- cubic Rh2FeGa (Fm-3m): r2SCAN V/N 13 Å3/atom
- monoclinic Sr2LaV2O7 (P2_1/m): r2SCAN maximum magnetic moment on an individual atom 1.16 μB, net magnetization 0.00 T, absolute value of the spin polarization at EF 0.00 %, E(lowest non-FM order) − E(FM) -19 meV per magnetic atom
- monoclinic La2Hf3O9 (C2/c): r2SCAN net magnetization 0.0 μB/atom
- monoclinic YSc2Ge6SbTe12 (C2/m), (110) facet: r²SCAN+rVV10 surface energy 0.4 J m⁻²